First-principles data

| compound | functional | remark | closest Co separation at the energetically most favourable adsorption site [angstrom] | height h at the preferred adsorption site, above the top atom of the clean surface [angstrom] | Bader partial charge at the energetically preferred site [e] | adatom spin moment magnitude (Hirshfeld) at the preferred adsorption site [Bohr magnetons] |
|---|---|---|---|---|---|---|
| a single Cu adatom on Co(0001) with Si in a quarter of its top layer | RPBE | the added element's arrangement is assumed | 2.45 | 1.94 | 0.03 | 0.11 |